With r2SCAN, we obtain for Zn3BeSe4 (P-43m) an ε_∞ (r2SCAN) of 6.16.
Calculations on ZnInTeI (R3m, No. 160) with r2SCAN+rVV10 yield a D_calc of 5.40 g cm⁻³ and an E_coh of 2.47 eV atom⁻¹.
Calculations on Ag4Sn (P21/m) with r2SCAN+rVV10 yield a bulk modulus B_0 of 100 GPa.
With r2SCAN+D4, we obtain for WMo6(21-37) surface (R-3m, No. 166) an E_vac − E_F of 4.05 eV.